[B1WC] PbGeSnSSe2 [Amm2, #38] (remark: doubtful: it includes the strain energy of another functional's geometry): mixing energy relative to Pb2SnSSe2 and Ge2SnSSe2 in the I4mm structure = 26.92 meV per atom
[SevenNet-0 (machine-learned potential)] Pb3GeSn2S2Se4 [Amm2, #38] (remark: doubtful: the cell and its end members may not have kept one structure): mixing energy relative to Pb2SnSSe2 and Ge2SnSSe2 in the I4mm structure = -4.819 meV per atom
[DFT (PBEsol)] PbGe3Sn2S2Se4 [Amm2, #38] (remark: doubtful: the cell and its end members may not have kept one structure): mixing energy relative to Pb2SnSSe2 and Ge2SnSSe2 in the I4mm structure = 7.128 meV per atom